First-principles data

We ran r²SCAN on NaTbGeO4 in Pnma (remark: 4f levels left out) and found that its gap slope with pressure is 34.4 meV/GPa, its computed gap slope with log volume is -3.30 eV, its computed least direct gap slope with log volume is -3.76 eV and its hydrostatic bulk modulus is 96.0 GPa.
When NaCeTe₂ in R3̄m, no. 166 is calculated with r²SCAN+rVV10, the electrons per atom (filled shells, Ce 5d) is 1.8, the electrons per atom (filled shells, Ce 4f) is 1.2, the band centre from the valence band top (filled shells, Ce 4f) is -0.17 eV, the electrons per atom (filled shells, Te 5s) is 1.7, the band centre from the valence band top (filled shells, Te 5s) is -10.55 eV and the electrons per atom (filled shells, Te 5p) is 4.7.